Computed values

We ran r2SCAN on Fe3Ge2Si [P6/mmm, No. 191] and found that its shear modulus is 76 GPa and its Young's modulus is 188 GPa.